First-principles data

Within harmonic transition-state theory on rev-vdW-DF2, the reaction HiPr-amd* → iPr-amd* + H* on Co/Si-terminated CoSi(100) (HiPr-amd: N,N'-diisopropylacetamidine, iPr-amd: N,N'-diisopropylacetamidinate) (remark: this method missed its lab check on barriers) is found to have a log10 k_fwd (s⁻¹) at 200 °C of 8.0, a log10 k_fwd (s⁻¹) at 300 °C of 9.1, a log10 k_fwd (s⁻¹) at 400 °C of 9.8, a base-10 logarithm of the per-site reverse rate constant in s⁻¹ at 300 °C and unit coverages of 4.9 and a base-10 logarithm of the reactive sticking coefficient at 300 °C of 0.0.
Within harmonic transition-state theory on optB88-vdW//rev-vdW-DF2, the reaction SiBrN(CH3)2* → N(CH3)2* + SiBr* on Si-terminated Mo3Si(110) (remark: the same calculation in rev-vdW-DF2 missed its lab check on barriers) is found to have a log10 k_fwd (s⁻¹) at 200 °C of 5.6, a log10 k_fwd (s⁻¹) at 300 °C of 7.1, a log10 k_fwd (s⁻¹) at 400 °C of 8.1 and a base-10 logarithm of the per-site reverse rate constant in s⁻¹ at 300 °C and unit coverages of 9.6.
the reaction CpH* → (Cp)* + H* on Si-terminated ZrSi2(021) (axes c < a < b) was studied in harmonic transition-state theory on rev-vdW-DF2 (remark: this method missed its lab check on barriers), where its log10 k_fwd (s⁻¹) at 200 °C equals 4.5, its log10 k_fwd (s⁻¹) at 300 °C equals 6.2, its log10 k_fwd (s⁻¹) at 400 °C equals 7.3, its base-10 logarithm of the per-site reverse rate constant in s⁻¹ at 300 °C and unit coverages equals 4.1 and its base-10 logarithm of the reactive sticking coefficient at 300 °C equals -0.1.
Within harmonic transition-state theory on rev-vdW-DF2, the reaction Ti(N(CH3)2)3(Cp)* → Ti(N(CH3)2)3* + (Cp)* on Al-terminated γ-TiAl(110) (remark: this method missed its lab check on barriers; no saddle, and the path may rise further) is found to have a log10 k_fwd (s⁻¹) at 200 °C of 5.7, a log10 k_fwd (s⁻¹) at 300 °C of 6.9, a log10 k_fwd (s⁻¹) at 400 °C of 7.7, a base-10 logarithm of the per-site reverse rate constant in s⁻¹ at 300 °C and unit coverages of -2.5 and a base-10 logarithm of the reactive sticking coefficient at 300 °C of -4.9.
the CH2* + O* → CH* + OH* step on the (111) surface of Ir was studied in harmonic transition-state theory on r2SCAN+rVV10//rev-vdW-DF2 (remark: the same calculation in rev-vdW-DF2 missed its lab check on barriers), where its lg(kf/s⁻¹) at 200 °C, site-normalised, unit coverages equals -0.8, its lg(kf/s⁻¹) at 300 °C, site-normalised, unit coverages equals 1.6, its lg(kf/s⁻¹) at 400 °C, site-normalised, unit coverages equals 3.4 and its base-10 logarithm of the per-site reverse rate constant in s⁻¹ at 300 °C and unit coverages equals -3.1.
the surface reaction CH2CNCH2_ads → CH2NC_ads + CH2_ads on CoSi2(111), Si termination was studied in harmonic transition-state theory on r2SCAN+rVV10//rev-vdW-DF2 (remark: the same calculation in rev-vdW-DF2 missed its lab check on barriers), where its log10 k_fwd (s⁻¹) at 200 °C equals 7.5, its log10 k_fwd (s⁻¹) at 300 °C equals 8.6, its log10 k_fwd (s⁻¹) at 400 °C equals 9.3 and its base-10 logarithm of the per-site reverse rate constant in s⁻¹ at 300 °C and unit coverages equals 7.7.
bond cleavage in adsorbed CH2OH yielding HCHO* + H* on the Mo/Si termination of tetragonal MoSi2(110) was studied in harmonic transition-state theory on rev-vdW-DF2 (remark: this method missed its lab check on barriers), where its log10 k_fwd (s⁻¹) at 200 °C equals 7.7, its log10 k_fwd (s⁻¹) at 300 °C equals 8.6, its log10 k_fwd (s⁻¹) at 400 °C equals 9.3 and its base-10 logarithm of the per-site reverse rate constant in s⁻¹ at 300 °C and unit coverages equals -0.1.
Within harmonic transition-state theory on RPBE//rev-vdW-DF2, Al(CH3)F(a) → Al(CH3)(a) + F(a) on RhAl(110)-Al/Rh is found to have a log10 k_fwd (s⁻¹) at 200 °C of 5.9, a log10 k_fwd (s⁻¹) at 300 °C of 7.2, a log10 k_fwd (s⁻¹) at 400 °C of 8.1 and a base-10 logarithm of the per-site reverse rate constant in s⁻¹ at 300 °C and unit coverages of 11.2.
*N(CH3)3 → *CH3N(CH2)CH3 + *H over Rh(111) was studied in harmonic transition-state theory on r2SCAN+rVV10//rev-vdW-DF2 (remark: the same calculation in rev-vdW-DF2 missed its lab check on barriers; the slab's lower magnetic state isn't used), where its log10 k_fwd (s⁻¹) at 200 °C equals 6.9, its log10 k_fwd (s⁻¹) at 300 °C equals 8.0, its log10 k_fwd (s⁻¹) at 400 °C equals 8.7, its base-10 logarithm of the per-site reverse rate constant in s⁻¹ at 300 °C and unit coverages equals 5.2 and its base-10 logarithm of the reactive sticking coefficient at 300 °C equals 0.0.
the PtSi(011) surface step from PtF6* + SiH3* to PtF5* + SiH3F* (terminating layer Si, crystal axes b < a < c) was studied in harmonic transition-state theory on optB88-vdW//rev-vdW-DF2 (remark: the same calculation in rev-vdW-DF2 missed its lab check on barriers; no saddle, as the path falls straight to the products; further bonds break past the saddle), where its lg(kf/s⁻¹) at 200 °C, site-normalised, unit coverages equals 7.1, its lg(kf/s⁻¹) at 300 °C, site-normalised, unit coverages equals 8.0, its lg(kf/s⁻¹) at 400 °C, site-normalised, unit coverages equals 8.5 and its base-10 logarithm of the per-site reverse rate constant in s⁻¹ at 300 °C and unit coverages equals -3.9.
Within harmonic transition-state theory on rev-vdW-DF2, the surface step cyclo[C(CH2CH3)(SiH3)CHCHCHCH]* → cyclo[C(CH2CH3)(SiH2)CHCHCHCH]* + H* on the Ni-terminated δ-Ni2Si(100) surface, axes b < a < c (remark: this method missed its lab check on barriers; it probably has a faster way to split) is found to have a log10 k_fwd (s⁻¹) at 200 °C of 13.0, a log10 k_fwd (s⁻¹) at 300 °C of 13.1, a log10 k_fwd (s⁻¹) at 400 °C of 13.1, a base-10 logarithm of the per-site reverse rate constant in s⁻¹ at 300 °C and unit coverages of 10.9 and a base-10 logarithm of the reactive sticking coefficient at 300 °C of 0.0.
*CH3C(N)(O)N → *CH3C(N)N + *O over Cu(111) was studied in harmonic transition-state theory on rev-vdW-DF2 (remark: this method missed its lab check on barriers), where its log10 k_fwd (s⁻¹) at 200 °C equals 11.6, its log10 k_fwd (s⁻¹) at 300 °C equals 11.9, its log10 k_fwd (s⁻¹) at 400 °C equals 12.1 and its base-10 logarithm of the per-site reverse rate constant in s⁻¹ at 300 °C and unit coverages equals 0.5.
Within harmonic transition-state theory on optB88-vdW//rev-vdW-DF2, c-[C(C)CCHCHCHCH]* → CCHCHCHCHCC* on Ru(10-15) (remark: the same calculation in rev-vdW-DF2 missed its lab check on barriers) is found to have a log10 k_fwd (s⁻¹) at 200 °C of 4.4, a log10 k_fwd (s⁻¹) at 300 °C of 6.0, a log10 k_fwd (s⁻¹) at 400 °C of 7.1 and a log10(k_rev/s⁻¹) at 300 °C of 7.9.
Within harmonic transition-state theory on RPBE//rev-vdW-DF2, the MoCl4* + Al* → MoCl3* + AlCl* step on the (111) surface of Mo (remark: only an estimate, as no saddle converged) is found to have a lg(kf/s⁻¹) at 200 °C, site-normalised, unit coverages of 7.0, a lg(kf/s⁻¹) at 300 °C, site-normalised, unit coverages of 8.2, a lg(kf/s⁻¹) at 400 °C, site-normalised, unit coverages of 9.0 and a base-10 logarithm of the per-site reverse rate constant in s⁻¹ at 300 °C and unit coverages of -9.9.
Within harmonic transition-state theory on r2SCAN+rVV10//rev-vdW-DF2, the reaction Mo(NH2)(Cp)* → MoCp(NH)* + H* on Mo/N-terminated β-Mo2N(001) (remark: the same calculation in rev-vdW-DF2 missed its lab check on barriers) is found to have a log10 k_fwd (s⁻¹) at 200 °C of 3.6, a log10 k_fwd (s⁻¹) at 300 °C of 5.2, a log10 k_fwd (s⁻¹) at 400 °C of 6.4 and a base-10 logarithm of the per-site reverse rate constant in s⁻¹ at 300 °C and unit coverages of 0.7.
CO2(a) → CO(a) + O(a) on CoAl(110)-Al/Co was studied in harmonic transition-state theory on optB88-vdW//rev-vdW-DF2 (remark: the same calculation in rev-vdW-DF2 missed its lab check on barriers), where its log10 k_fwd (s⁻¹) at 200 °C equals 11.4, its log10 k_fwd (s⁻¹) at 300 °C equals 11.8, its log10 k_fwd (s⁻¹) at 400 °C equals 12.1, its base-10 logarithm of the per-site reverse rate constant in s⁻¹ at 300 °C and unit coverages equals -2.0 and its base-10 logarithm of the reactive sticking coefficient at 300 °C equals 0.0.
Ti(NH2)Br3(a) → Ti(NH)Br3(a) + H(a) on TiN(100)-N/Ti was studied in harmonic transition-state theory on RPBE//rev-vdW-DF2, where its log10 k_fwd (s⁻¹) at 200 °C equals -0.7, its log10 k_fwd (s⁻¹) at 300 °C equals 1.7, its log10 k_fwd (s⁻¹) at 400 °C equals 3.4 and its base-10 logarithm of the per-site reverse rate constant in s⁻¹ at 300 °C and unit coverages equals 6.6.
Within harmonic transition-state theory on RPBE//rev-vdW-DF2, splitting of chemisorbed AlH2Cl into adsorbed AlH2 and a chlorine adatom on Al-terminated θ-CuAl2(001) is found to have a log10 k_fwd (s⁻¹) at 200 °C of 10.2, a log10 k_fwd (s⁻¹) at 300 °C of 10.7, a log10 k_fwd (s⁻¹) at 400 °C of 11.0, a base-10 logarithm of the per-site reverse rate constant in s⁻¹ at 300 °C and unit coverages of 10.6 and a base-10 logarithm of the reactive sticking coefficient at 300 °C of 0.0.
the reaction Ta(N(CH3)2)4(NH)* → Ta(HN(CH3)2)(N(CH3)2)3N* on N-terminated ε-TaN(10-11) was studied in harmonic transition-state theory on rev-vdW-DF2 (remark: this method missed its lab check on barriers), where its log10 k_fwd (s⁻¹) at 200 °C equals 6.8, its log10 k_fwd (s⁻¹) at 300 °C equals 7.9, its log10 k_fwd (s⁻¹) at 400 °C equals 8.7 and its log10(k_rev/s⁻¹) at 300 °C equals 6.6.
*CH3CHCH2 → *CH3CHCH + *H on NiSi2(111) (Si-terminated) was studied in harmonic transition-state theory on rev-vdW-DF2 (remark: this method missed its lab check on barriers), where its log10 k_fwd (s⁻¹) at 200 °C equals 0.4, its log10 k_fwd (s⁻¹) at 300 °C equals 2.6, its log10 k_fwd (s⁻¹) at 400 °C equals 4.2, its base-10 logarithm of the per-site reverse rate constant in s⁻¹ at 300 °C and unit coverages equals 3.0 and its base-10 logarithm of the reactive sticking coefficient at 300 °C equals -6.4.
Within harmonic transition-state theory on rev-vdW-DF2, SiF2I(a) → SiFI(a) + F(a) on NiSi(111)-Ni/Si (remark: this method missed its lab check on barriers) is found to have a log10 k_fwd (s⁻¹) at 200 °C of 4.0, a log10 k_fwd (s⁻¹) at 300 °C of 5.5 and a log10 k_fwd (s⁻¹) at 400 °C of 6.5.
Within harmonic transition-state theory on r2SCAN+rVV10//rev-vdW-DF2, the reaction CH2CHCH* → CHCHCH* + H* on Co(0001) (remark: the same calculation in rev-vdW-DF2 missed its lab check on barriers) is found to have a log10 k_fwd (s⁻¹) at 200 °C of 7.8, a log10 k_fwd (s⁻¹) at 300 °C of 8.8, a log10 k_fwd (s⁻¹) at 400 °C of 9.5 and a base-10 logarithm of the per-site reverse rate constant in s⁻¹ at 300 °C and unit coverages of 8.2.
Within harmonic transition-state theory on optB88-vdW//rev-vdW-DF2, Hf(NH2)Cl(a) → Hf(NH2)(a) + Cl(a) on HfN(100)-Hf/N (remark: the same calculation in rev-vdW-DF2 missed its lab check on barriers; the program warned about an electronic state) is found to have a log10 k_fwd (s⁻¹) at 200 °C of 1.0, a log10 k_fwd (s⁻¹) at 300 °C of 3.0, a log10 k_fwd (s⁻¹) at 400 °C of 4.4 and a base-10 logarithm of the per-site reverse rate constant in s⁻¹ at 300 °C and unit coverages of 11.0.
scission of Rh(CH2CHCH2)* into Rh(CH2CCH2)* and H* on Si-terminated MnP-type RhSi(011) (cell axes ordered b < a < c) was studied in harmonic transition-state theory on optB88-vdW//rev-vdW-DF2 (remark: the same calculation in rev-vdW-DF2 missed its lab check on barriers; the barrier may be too low, as DFT didn't follow the whole path), where its log10 k_fwd (s⁻¹) at 200 °C equals -0.9, its log10 k_fwd (s⁻¹) at 300 °C equals 1.7, its log10 k_fwd (s⁻¹) at 400 °C equals 3.6 and its base-10 logarithm of the per-site reverse rate constant in s⁻¹ at 300 °C and unit coverages equals 7.5.